Calculated properties

1. α-cristobalite SiO2(101) with 4.9 single silanols per nm², band of the antisymmetric C-H stretch of CH3 bonded to C (4 modes per cell) at the reacting site after the step O-HfCl3* + iPrOH → O-HfCl2(OiPr)* + HCl (earlier: HfCl4 binds at O-H and loses Cl as HCl), 1.6 nm² cell: PBEsol (remark: not checked against measurements; another conformer than in r2SCAN+rVV10; the product may have lower forms) infrared band strength per cell for out-of-plane polarisation 24 km/mol